Calculated properties

Within r²SCAN+rVV10, an intermetallic VZnGa2(111) slab (space group No. 123) is found to have a work function φ of 4.6 eV.

The (112) facet of iron cobalt silicide Fe2CoSi (space group No. 129) was studied in DFT (r2SCAN), where its specific surface energy equals 2.3 J/m^2.

The (01-18) facet of strontium tin selenide SrSn3Se4 (space group No. 166) was studied in DFT (r2SCAN), where its ionisation energy equals 4.4 eV.

A dilute Li impurity in cobalt tin boride Co21Sn2B6 (space group No. 225) was studied in DFT (r2SCAN), where its dilute heat of solution of Li equals -0.20 eV, its solution energy of Li at the solubility limit equals 0.46 eV and its misfit volume of Li equals -0.5 Å³.